DFT results

Crystal & Space group & Case & Theory & Work function [eV] \\
\hline
(110) cubic Ag1 Sc1 Zn2 surface & Fm-3m, No. 225 & film thickness 9.0 Å & GGA-PBEsol & 4.0 \\
SrPd2Ge2 & I4/mmm & (100) surface, 6.6 Å film & r²SCAN & 3.6 \\
(110) cubic Au2 Mn1 Zn1 surface & Fm-3m, No. 225 & film thickness 6.6 Å & GGA-PBEsol & 4.7 \\
Bi2 Si1 Ti4 & - & (101)-oriented film, about 9 Å thick, orientation given in the ordered crystal's axes, with hafnium in place of the outermost titanium & HSE & 3.6 \\